First-principles data

LaAg5 in #191; DFT (PBEsol); room-temperature resistivity: 21.8 μΩ·cm
HfTaZrSi6 in #3; DFT (PBEsol); room-temperature resistivity: 14.2 μΩ·cm
Cu, uniaxially strained by -2% along [001]; r2SCAN meta-GGA; room-temperature resistivity: 1.7 μΩ·cm; vs experimental value: unstrained Cu (fcc, Fm-3m): resistivity = 1.72 μΩ cm (293 K)
HfTi2B6 in #191, same cell size and shape as HfZr2B6; DFT (PBEsol); room-temperature resistivity: 9.5 μΩ·cm